Computed values

crystal; space group; theory; result
Ag2AuIrCl8; #2; r²SCAN+rVV10; "nearest neighbours (Ir–Cl) 2.31 Å; nearest neighbours (Au–Cl) 2.32 Å; nearest neighbours (Ag–Cl) 2.61 Å"
La6Sn2AsTe3; #12; r²SCAN+rVV10; "nearest neighbours (La–As) 3.11 Å; nearest neighbours (La–Sn) 3.17 Å; nearest neighbours (La–Te) 3.27 Å"
AuZr2S4; #227; r2SCAN; "nearest neighbours (Au–S) 2.45 Å; nearest neighbours (Zr–S) 2.59 Å"
VFe2Pd9; P4/mmm; r2SCAN; "nearest neighbours (Fe–Pd) 2.72 Å; nearest neighbours (Pd–Pd) 2.73 Å; nearest neighbours (V–Pd) 2.73 Å"
Y8CuZn2; C2/m; r2SCAN; "nearest neighbours (Y–Zn) 2.84 Å; nearest neighbours (Y–Cu) 2.98 Å"
Nb4MoSn2Si; #140; r2SCAN; "nearest neighbours (Mo–Mo) 2.55 Å; nearest neighbours (Si–Si) 2.55 Å; nearest neighbours (Nb–Si) 2.68 Å; nearest neighbours (Mo–Sn) 2.77 Å"
TiTa3Ge2C2; P3m1; r2SCAN; "nearest neighbours (Ti–C) 2.16 Å; nearest neighbours (Ta–C) 2.19 Å; nearest neighbours (Ta–Ge) 2.70 Å; nearest neighbours (Ti–Ge) 2.70 Å"
K3Ac3HfS8; #166; r²SCAN+rVV10; "nearest neighbours (Hf–S) 2.60 Å; nearest neighbours (Ac–S) 2.95 Å; nearest neighbours (K–S) 3.20 Å"
SrPt2O4; P-1; r2SCAN; "nearest neighbours (Pt–O) 1.97 Å; nearest neighbours (Sr–O) 2.49 Å"
Ca3Pd4Si2; #12; r2SCAN; "nearest neighbours (Pd–Si) 2.34 Å; nearest neighbours (Ca–Pd) 2.97 Å"
ordered Mg0.5Zn0.5Al2; #47; r2SCAN; "nearest neighbours (Zn–Al) 2.74 Å; nearest neighbours (Al–Al) 2.75 Å; nearest neighbours (Mg–Mg) 2.91 Å"
LiCrSnS4; Imma; r2SCAN; "nearest neighbours (Li–S) 2.40 Å; nearest neighbours (Cr–S) 2.43 Å; nearest neighbours (Sn–S) 2.54 Å"
ScMgAu6; C2/m; r2SCAN; "nearest neighbours (Au–Au) 2.90 Å; nearest neighbours (Mg–Au) 2.90 Å; nearest neighbours (Sc–Au) 2.90 Å"
Rb3AuClF; #11; r²SCAN+rVV10; "nearest neighbours (Rb–F) 2.67 Å; nearest neighbours (Rb–Cl) 3.25 Å; nearest neighbours (Rb–Au) 3.49 Å"
Ti5Rh6Zn; #71; r2SCAN; "nearest neighbours (Ti–Rh) 2.62 Å; nearest neighbours (Rh–Zn) 2.68 Å"
Mn4Ni15Al; #123; r2SCAN; "nearest neighbours (Ni–Al) 2.49 Å; nearest neighbours (Ni–Ni) 2.49 Å; nearest neighbours (Mn–Ni) 2.51 Å"